Relaxed structures from a DFT study of Cd on Al's site at the threading mixed (a+c) dislocation in AlN (P63mc)

They can include metastable forms and reference structures, such as a clean host or a free molecule. Learned potentials proposed many of the starting structures, and made any amorphous part.

The defect in the dipole's cell (Al335CdN336, net moment 1 μB), relaxed in r2SCAN:
672
Lattice="18.421 -18.8895 1.8583 18.7425 18.8895 -2.6399 0 0 9.9566" pbc="T T T"
N 16.717 11.742 -1.453
N 22.897 11.658 -1.543
Al 27.486 7.239 -1.412
N 19.837 11.698 -1.415
Al 25.938 9.857 -1.271
N 21.567 14.377 -1.268
N 15.349 14.5 -1.272
N 18.489 14.419 -1.215
Al 26.066 4.583 -1.051
Al 24.433 7.211 -1.083
Al 13.505 9.937 -1.148
Al 15.114 7.202 -0.997
Al 22.876 9.874 -0.999
Al 24.464 12.522 -1.017
N 20.396 17.099 -0.956
Al 18.261 7.214 -0.883
Al 21.367 7.203 -0.911
Al 16.66 9.918 -0.931
Al 19.789 9.895 -0.885
Al 15.157 12.651 -0.893
N 17.315 17.156 -0.928
Al 27.892 2.035 -0.777
Al 16.835 4.514 -0.799
Al 19.957 4.519 -0.773
Al 23.034 4.522 -0.848
Al 18.308 12.599 -0.773
Al 21.411 12.57 -0.813
Al 31.409 1.262 -0.66
Al 24.842 1.855 -0.686
Al 34.506 1.004 -0.618
Al 18.68 1.819 -0.584
Al 21.766 1.82 -0.612
Al 16.98 15.334 -0.552
Al 20.083 15.285 -0.555
Al 29.589 -0.481 -0.537
Al 26.652 -0.793 -0.415
N 31.872 4.682 -0.303
Al 18.911 18.011 -0.25
Al 9.443 0.451 -0.07
Al 33.415 3.714 -0.087
Al 28.608 -3.396 0.037
N 7.096 4.41 -0.013
Al 6.555 0.777 0.06
Al 3.5 0.867 0.073
Al 13.179 -3.683 0.233
N 30.479 -4.187 0.277
N 28.977 4.648 0.324
N 8.834 7.091 0.301
Al 5.432 3.535 0.393
N 10.404 9.897 0.447
N 10.377 4.266 0.482
N 27.437 7.253 0.467
Al 30.384 -6.161 0.573
N 8.721 -4.668 0.633
Al 8.622 3.431 0.604
N 25.897 9.883 0.614
Al 11.768 -6.373 0.707
Al 30.549 3.888 0.729
Al 7.194 6.203 0.701
N 11.967 7.111 0.654
N 7.174 -7.276 0.791
N 26.052 4.561 0.829
N 24.413 7.213 0.803
N 13.527 9.932 0.768
Al 29.015 6.406 0.884
N 15.13 7.189 0.916
N 22.851 9.89 0.893
N 24.413 12.561 0.87
Al 10.256 -9.02 0.975
Al 10.275 -3.875 0.999
N 32.658 -1.565 0.966
N 13.68 4.409 0.964
N 23.043 4.509 1.044
Al 10.364 6.12 1.043
N 18.27 7.209 1.021
N 21.365 7.202 0.984
Al 27.471 9.009 1.039
N 16.668 9.925 0.977
N 19.781 9.905 1.014
N 15.164 12.669 1.012
N 27.94 1.957 1.106
N 16.856 4.494 1.108
N 19.974 4.506 1.127
N 18.292 12.62 1.129
N 21.376 12.598 1.083
Al 8.746 -6.416 1.203
N 5.825 -4.577 1.171
Al 32.257 -3.395 1.151
N 31.43 1.387 1.237
N 24.869 1.826 1.212
Al 11.939 8.967 1.198
N 29.565 -0.527 1.336
N 34.507 1.041 1.287
N 12.502 1.61 1.328
N 15.606 1.762 1.311
N 18.701 1.801 1.318
N 21.789 1.803 1.288
Al 25.981 6.348 1.304
N 20.028 15.321 1.344
N 16.926 15.359 1.348
Al 27.62 3.748 1.385
Al 13.558 6.256 1.419
Al 24.409 8.986 1.371
Al 13.531 11.761 1.376
N 7.796 -1.971 1.501
N 20.52 -0.907 1.521
N 23.601 -0.899 1.497
N 26.663 -0.834 1.477
Al 12.161 3.438 1.54
Al 22.928 6.307 1.541
Al 15.08 9.017 1.468
Al 22.913 11.652 1.546
N 4.73 -1.837 1.613
N 11.32 -1.333 1.632
N 14.352 -0.996 1.632
N 17.437 -0.919 1.563
Al 34.277 -0.791 1.648
Al 24.613 3.635 1.632
Al 16.716 6.313 1.599
Al 19.839 6.311 1.634
Al 18.224 9.012 1.59
Al 21.334 8.99 1.557
Al 16.698 11.724 1.622
N 18.859 18.051 1.648
N 22.324 -14.389 1.715
N 19.21 -14.337 1.733
Al 7.387 -3.751 1.731
N 19.239 -3.614 1.745
N 22.334 -3.617 1.715
Al 15.322 3.582 1.716
Al 21.548 3.612 1.746
Al 19.833 11.685 1.664
Al 15.274 14.46 1.737
N 25.462 -3.593 1.758
Al 31.321 -0.505 1.772
N 9.415 0.483 1.792
Al 18.451 3.613 1.772
N 33.388 3.788 1.783
Al 18.458 14.391 1.85
Al 21.551 14.355 1.814
N 16.155 -14.266 1.89
N 20.932 -11.687 1.872
N 24.078 -11.74 1.929
N 22.547 -9.022 1.928
N 20.936 -6.318 1.866
N 24.06 -6.324 1.896
N 16.172 -3.634 1.86
N 28.651 -3.48 1.943
N 6.562 0.816 1.949
Al 23.371 0.919 1.923
Al 26.472 1.002 1.86
Al 29.582 1.392 1.908
Al 18.847 -17.975 1.963
N 17.836 -11.644 1.973
N 19.429 -8.992 1.955
N 25.69 -9.034 2.047
N 17.841 -6.309 1.956
Al 4.4 -3.645 1.99
Al 14.128 0.833 2.008
N 3.515 0.895 1.971
Al 17.197 0.897 1.986
Al 20.281 0.907 1.965
Al 33.041 2.007 2.042
N 16.342 -8.979 2.129
N 27.211 -6.279 2.061
N 13.153 -3.759 2.099
Al 17.288 17.121 2.141
Al 20.368 17.073 2.119
Al 20.734 -15.296 2.221
N 14.769 -11.606 2.247
N 14.778 -6.342 2.182
Al 19.015 -1.802 2.2
Al 22.096 -1.8 2.167
Al 25.187 -1.763 2.166
Al 28.291 -1.608 2.156
Al 11.175 0.521 2.178
Al 17.667 -15.252 2.304
Al 15.946 -1.825 2.279
Al 9.488 -1.488 2.335
Al 6.346 -1.02 2.285
Al 3.247 -0.925 2.348
N 5.452 3.569 2.3
Al 22.473 -12.619 2.425
N 13.268 -8.973 2.447
Al 17.738 -4.506 2.447
Al 20.807 -4.507 2.365
Al 23.919 -4.5 2.374
Al 12.9 -1.97 2.394
Al 19.374 -12.579 2.453
Al 20.982 -9.903 2.509
Al 19.403 -7.2 2.519
Al 22.502 -7.213 2.483
N 30.412 -6.187 2.475
Al 27.075 -4.44 2.489
N 8.636 3.434 2.495
N 30.414 3.713 2.497
Al 16.319 -12.533 2.644
Al 17.9 -9.878 2.617
Al 24.102 -9.934 2.55
Al 25.64 -7.203 2.583
N 11.716 -6.343 2.586
N 7.219 6.217 2.61
N 11.726 -11.596 2.666
Al 27.242 -9.957 2.743
Al 16.344 -7.203 2.689
Al 14.719 -4.552 2.65
Al 8.194 1.592 2.653
Al 5.113 1.741 2.663
Al 2.032 1.801 2.671
N 10.147 -3.661 2.77
Al 31.96 4.61 2.81
N 28.958 6.366 2.764
Al 14.841 -9.853 2.878
N 10.206 -8.995 2.855
Al 28.789 -7.147 2.852
N 27.425 8.983 2.922
Al 13.297 -12.479 3.038
Al 13.297 -7.208 3.009
N 32.175 -3.445 3.04
N 10.418 6.12 2.966
N 8.69 -6.362 3.081
Al 11.706 -4.555 3.102
Al 30.448 -4.358 3.081
Al 7.098 4.37 3.05
N 11.973 8.955 3.116
N 27.523 3.674 3.25
N 25.929 6.315 3.19
Al 11.789 -9.853 3.264
N 13.587 6.24 3.33
N 24.372 8.969 3.259
N 13.558 11.785 3.277
Al 10.264 -7.248 3.45
N 12.144 3.447 3.433
Al 29.088 4.623 3.441
N 22.889 6.283 3.435
Al 8.802 7.077 3.362
N 15.1 9.017 3.377
N 22.897 11.657 3.435
N 34.224 -0.771 3.537
N 24.549 3.596 3.523
N 16.713 6.3 3.504
N 19.816 6.296 3.534
N 18.222 9.014 3.493
N 21.315 8.984 3.453
Al 10.363 9.885 3.519
N 16.71 11.751 3.531
N 7.286 -3.665 3.597
N 31.293 -0.541 3.645
N 15.301 3.56 3.623
N 21.501 3.581 3.645
Al 10.42 4.293 3.567
Al 27.486 7.239 3.566
N 19.837 11.698 3.563
N 18.418 3.588 3.676
Al 11.949 7.122 3.716
Al 25.938 9.857 3.707
N 21.571 14.376 3.708
N 15.353 14.526 3.673
Al 8.839 -4.626 3.751
N 23.32 0.882 3.824
N 26.421 0.959 3.76
N 29.532 1.317 3.795
Al 13.501 9.941 3.838
N 18.5 14.417 3.754
N 18.858 -17.948 3.864
Al 7.221 -7.258 3.889
N 4.33 -3.599 3.881
N 14.101 0.798 3.903
N 17.16 0.864 3.885
N 20.236 0.873 3.866
N 33.023 2.048 3.921
Al 26.065 4.583 3.926
Al 24.433 7.211 3.895
N 28.228 -1.68 4.04
Al 32.623 -1.679 4.007
Al 13.656 4.452 4.025
Al 15.113 7.202 3.982
Al 16.655 9.922 4.047
Al 22.876 9.873 3.98
Al 24.464 12.522 3.961
N 20.398 17.1 4.021
N 17.317 17.163 4.05
N 20.748 -15.271 4.123
N 18.97 -1.836 4.099
N 22.052 -1.833 4.067
N 25.142 -1.799 4.066
N 11.155 0.551 4.052
Al 23.033 4.523 4.129
Al 18.26 7.215 4.095
Al 21.367 7.203 4.067
Al 19.789 9.895 4.093
Al 15.138 12.662 4.077
N 17.669 -15.224 4.199
N 15.903 -1.864 4.175
N 9.43 -1.383 4.237
N 6.287 -0.965 4.187
N 3.19 -0.879 4.247
Al 27.888 2.03 4.198
Al 16.835 4.515 4.179
Al 19.956 4.519 4.205
Al 18.309 12.599 4.205
Al 21.411 12.57 4.165
N 19.371 -12.561 4.35
N 22.483 -12.598 4.328
Al 5.838 -4.599 4.268
N 17.691 -4.536 4.34
N 20.768 -4.532 4.264
N 23.879 -4.526 4.277
N 12.88 -2.025 4.272
Al 34.487 0.984 4.348
Al 31.4 1.239 4.315
Al 24.838 1.856 4.29
N 20.973 -9.897 4.408
N 19.374 -7.21 4.414
N 22.487 -7.224 4.386
N 27.016 -4.467 4.381
Al 29.564 -0.501 4.449
Al 12.503 1.676 4.399
Al 15.589 1.793 4.386
Al 18.678 1.82 4.394
Al 21.763 1.821 4.366
Al 17.026 15.339 4.429
Al 20.093 15.285 4.422
N 16.301 -12.511 4.53
N 17.877 -9.872 4.509
N 24.108 -9.932 4.457
N 25.637 -7.22 4.494
N 14.655 -4.588 4.534
N 8.142 1.655 4.544
Al 17.376 -17.033 4.59
N 16.299 -7.217 4.578
Al 7.743 -2.045 4.6
Al 17.419 -0.894 4.641
Al 20.496 -0.889 4.599
Al 23.571 -0.876 4.577
Al 26.631 -0.792 4.556
N 1.985 1.843 4.57
N 5.07 1.787 4.562
N 27.261 -9.976 4.659
Al 4.699 -1.869 4.691
Al 11.291 -1.213 4.727
Al 14.338 -0.953 4.709
N 31.875 4.68 4.675
Al 18.92 18.016 4.73
Al 19.246 -14.371 4.816
Al 22.345 -14.419 4.789
N 14.801 -9.861 4.764
N 28.788 -7.192 4.756
Al 19.221 -3.597 4.825
Al 22.302 -3.6 4.791
Al 25.403 -3.569 4.831
N 13.251 -12.499 4.916
N 13.239 -7.236 4.892
Al 20.925 -6.306 4.944
N 30.147 -4.403 4.891
Al 16.17 -3.608 4.945
Al 9.442 0.451 4.909
Al 33.413 3.705 4.889
Al 16.213 -14.307 4.983
Al 24.072 -11.752 4.998
Al 20.946 -11.7 4.951
Al 19.439 -8.99 5.037
Al 22.54 -9.02 5.002
Al 17.846 -6.296 5.04
Al 24.035 -6.31 4.969
N 11.621 -4.635 4.97
Al 28.52 -3.463 4.973
Al 6.553 0.776 5.038
N 7.095 4.409 4.966
Al 17.871 -11.658 5.06
N 11.741 -9.876 5.145
Al 25.669 -9.035 5.113
Al 27.171 -6.256 5.129
Al 3.496 0.867 5.051
Al 16.37 -8.978 5.218
Al 13.179 -3.683 5.211
Al 14.824 -11.628 5.34
N 10.206 -7.279 5.329
Al 14.799 -6.321 5.277
N 28.981 4.649 5.302
N 8.831 7.086 5.28
Al 5.43 3.535 5.371
N 27.438 7.254 5.446
N 10.388 9.882 5.436
Al 13.312 -8.985 5.542
Al 30.311 -6.19 5.499
N 10.377 4.264 5.46
N 8.721 -4.668 5.611
Al 8.621 3.43 5.583
N 11.968 7.108 5.633
N 25.898 9.883 5.592
Al 11.768 -6.373 5.686
Al 30.552 3.884 5.704
Al 7.192 6.201 5.68
Al 11.787 -11.623 5.764
N 7.174 -7.276 5.77
N 26.05 4.565 5.806
N 24.413 7.214 5.781
N 13.537 9.923 5.753
N 24.414 12.561 5.848
N 32.668 -1.526 5.927
N 13.68 4.408 5.942
Al 29.017 6.407 5.862
N 15.132 7.186 5.894
N 22.851 9.89 5.871
Al 10.256 -9.02 5.953
Al 10.275 -3.875 5.977
N 23.04 4.512 6.022
Al 10.364 6.119 6.021
N 18.27 7.209 5.999
N 21.365 7.202 5.962
Al 27.472 9.009 6.017
N 16.669 9.926 5.954
N 19.782 9.905 5.992
N 15.162 12.69 5.988
N 5.827 -4.577 6.148
N 27.935 1.965 6.081
N 16.856 4.493 6.087
N 19.973 4.507 6.105
N 18.295 12.622 6.107
N 21.378 12.597 6.061
Al 8.746 -6.416 6.181
N 31.428 1.395 6.21
N 24.858 1.837 6.188
Al 11.939 8.966 6.172
Al 32.529 -3.287 6.348
N 29.549 -0.514 6.323
N 34.508 1.057 6.254
N 12.502 1.61 6.307
N 15.606 1.761 6.29
N 18.699 1.801 6.296
N 21.784 1.804 6.267
Al 25.981 6.351 6.282
Al 24.409 8.987 6.349
Al 13.511 11.772 6.338
N 20.043 15.322 6.321
N 16.975 15.364 6.329
N 26.62 -0.793 6.446
Al 27.62 3.754 6.359
Al 13.559 6.255 6.397
Al 15.083 9.014 6.445
N 17.328 -16.996 6.485
N 7.797 -1.97 6.479
N 17.434 -0.919 6.541
N 20.514 -0.907 6.499
N 23.585 -0.894 6.475
Al 12.161 3.438 6.519
Al 22.927 6.309 6.52
Al 21.334 8.99 6.536
Al 22.914 11.652 6.524
N 4.731 -1.837 6.591
N 11.319 -1.334 6.61
N 14.351 -0.996 6.611
Al 34.3 -0.759 6.63
Al 24.61 3.642 6.611
Al 16.717 6.312 6.578
Al 19.839 6.312 6.613
Al 18.224 9.012 6.568
Al 16.696 11.725 6.592
Al 19.835 11.684 6.642
N 18.876 18.056 6.626
N 22.323 -14.39 6.694
N 19.207 -14.34 6.711
Al 7.388 -3.751 6.709
N 19.232 -3.614 6.724
N 22.315 -3.617 6.694
N 25.4 -3.588 6.738
Al 15.322 3.581 6.694
Al 21.547 3.613 6.724
N 20.932 -6.319 6.845
N 16.17 -3.635 6.838
N 28.372 -3.354 6.808
Al 31.311 -0.488 6.751
N 9.415 0.483 6.771
Al 26.459 1.024 6.837
Al 18.45 3.613 6.751
N 33.388 3.792 6.76
Al 18.485 14.389 6.84
Al 21.56 14.354 6.794
Al 15.358 14.451 6.791
Al 18.84 -17.979 6.94
N 16.152 -14.271 6.868
N 20.931 -11.689 6.851
N 24.077 -11.741 6.908
N 19.428 -8.993 6.933
N 22.544 -9.024 6.906
N 17.839 -6.309 6.935
N 24.051 -6.324 6.876
N 6.562 0.816 6.928
N 3.515 0.896 6.949
Al 20.278 0.907 6.944
Al 23.366 0.923 6.901
Al 29.579 1.408 6.886
N 17.835 -11.646 6.951
N 25.688 -9.034 7.025
N 27.199 -6.259 7.045
Al 4.403 -3.646 6.967
Al 14.127 0.833 6.986
Al 17.195 0.898 6.965
Al 33.042 2.012 7.022
N 16.342 -8.98 7.107
N 13.152 -3.76 7.078
Al 22.088 -1.799 7.145
Al 25.17 -1.756 7.139
Al 28.225 -1.567 7.115
Al 17.311 17.129 7.126
Al 20.379 17.073 7.099
Al 20.732 -15.298 7.199
N 14.769 -11.607 7.225
N 14.778 -6.342 7.161
Al 19.011 -1.802 7.179
Al 11.175 0.521 7.156
Al 17.663 -15.257 7.281
Al 20.798 -4.509 7.344
Al 15.945 -1.825 7.257
Al 9.488 -1.488 7.313
Al 6.348 -1.019 7.263
Al 3.25 -0.925 7.326
N 5.453 3.571 7.278
Al 19.373 -12.581 7.432
Al 22.472 -12.619 7.404
N 13.268 -8.973 7.425
N 30.398 -6.324 7.393
Al 17.734 -4.507 7.426
Al 23.893 -4.501 7.355
Al 12.899 -1.97 7.372
Al 20.98 -9.905 7.487
Al 24.1 -9.934 7.528
Al 19.401 -7.201 7.497
Al 22.498 -7.216 7.461
Al 27.02 -4.406 7.464
N 8.636 3.436 7.473
N 30.414 3.713 7.474
Al 16.318 -12.536 7.622
N 11.727 -11.596 7.644
Al 17.899 -9.88 7.596
Al 25.638 -7.2 7.555
N 11.717 -6.343 7.564
Al 14.717 -4.552 7.629
Al 8.194 1.593 7.631
Al 5.114 1.742 7.641
Al 2.034 1.803 7.649
N 7.222 6.222 7.589
Al 27.235 -9.963 7.726
Al 16.343 -7.203 7.668
Cd 30.247 -4.123 7.73
N 10.147 -3.661 7.748
N 28.958 6.367 7.742
N 10.206 -8.996 7.834
Al 28.79 -7.154 7.825
Al 31.959 4.612 7.788
Al 14.84 -9.855 7.857
N 10.419 6.123 7.944
N 27.425 8.983 7.9
Al 13.297 -12.481 8.016
Al 13.297 -7.209 7.987
Al 7.099 4.373 8.029
N 8.69 -6.362 8.06
Al 11.705 -4.555 8.08
N 11.976 8.959 8.09
Al 11.79 -9.853 8.242
N 32.39 -3.302 8.167
N 27.523 3.676 8.226
N 25.929 6.316 8.169
N 24.372 8.969 8.238
N 13.586 6.242 8.308
Al 8.806 7.084 8.342
N 13.564 11.791 8.265
Al 10.265 -7.249 8.428
N 12.143 3.448 8.411
Al 29.089 4.623 8.419
N 22.889 6.283 8.414
N 15.102 9.016 8.356
N 21.316 8.984 8.431
N 34.271 -0.727 8.518
N 24.551 3.596 8.503
Al 10.42 4.295 8.544
N 16.714 6.299 8.483
N 19.817 6.295 8.513
N 18.225 9.011 8.471
Al 10.38 9.907 8.493
N 7.287 -3.665 8.575
N 31.321 -0.511 8.619
N 15.301 3.561 8.601
N 21.502 3.581 8.623
Al 8.84 -4.626 8.729
N 26.429 0.96 8.744
N 18.418 3.588 8.654
Al 11.949 7.125 8.693
N 18.858 -17.944 8.842
N 20.238 0.873 8.845
N 23.325 0.882 8.803
N 29.539 1.334 8.776
Al 7.222 -7.258 8.867
N 4.335 -3.599 8.858
N 14.101 0.798 8.882
N 17.162 0.864 8.864
N 33.035 2.06 8.904
N 22.06 -1.832 9.047
N 25.162 -1.795 9.045
N 28.263 -1.669 9.034
Al 32.686 -1.594 9.03
N 11.156 0.551 9.03
Al 13.656 4.452 9.003
N 20.748 -15.269 9.101
N 18.974 -1.836 9.078
N 17.67 -15.22 9.176
Al 5.841 -4.599 9.247
N 20.778 -4.53 9.244
N 15.905 -1.864 9.153
N 9.431 -1.383 9.215
N 6.29 -0.965 9.165
N 3.197 -0.878 9.226
N 19.372 -12.56 9.328
N 22.485 -12.596 9.306
N 17.694 -4.535 9.319
N 23.908 -4.521 9.264
N 12.881 -2.025 9.251
N 20.975 -9.895 9.386
N 24.113 -9.926 9.436
N 19.377 -7.209 9.393
N 22.494 -7.221 9.365
N 27.115 -4.435 9.395
Al 12.503 1.677 9.377
Al 15.59 1.792 9.364
N 16.301 -12.509 9.508
N 17.878 -9.871 9.487
N 25.656 -7.207 9.471
N 14.656 -4.588 9.513
N 8.143 1.656 9.522
N 1.991 1.845 9.548
N 5.073 1.788 9.54
Al 17.379 -17.027 9.567
N 27.269 -9.96 9.643
N 16.301 -7.216 9.556
Al 7.745 -2.045 9.579
Al 17.421 -0.894 9.619
Al 20.501 -0.889 9.577
Al 23.582 -0.877 9.554
N 14.801 -9.86 9.743
Al 4.703 -1.869 9.67
Al 11.292 -1.213 9.706
Al 14.339 -0.953 9.687
Al 19.247 -14.369 9.794
Al 22.346 -14.417 9.768
N 28.84 -7.129 9.756
Al 19.226 -3.597 9.803
Al 22.316 -3.599 9.77
Al 25.44 -3.559 9.813
N 13.251 -12.498 9.894
Al 20.947 -11.699 9.929
N 13.24 -7.236 9.871
Al 20.929 -6.305 9.923
Al 24.045 -6.308 9.948
N 11.621 -4.634 9.948
Al 16.172 -3.608 9.924
Al 16.213 -14.305 9.961
Al 17.871 -11.657 10.038
Al 24.074 -11.749 9.977
Al 19.44 -8.989 10.015
Al 22.542 -9.018 9.981
Al 17.847 -6.296 10.018
N 11.741 -9.876 10.124
Al 25.673 -9.028 10.094
Al 27.193 -6.248 10.112
Al 16.37 -8.977 10.196
Al 14.824 -11.628 10.319
N 10.206 -7.279 10.307
Al 14.8 -6.321 10.255
Al 13.312 -8.984 10.52
Al 11.787 -11.622 10.743
N 17.34 -16.985 11.465
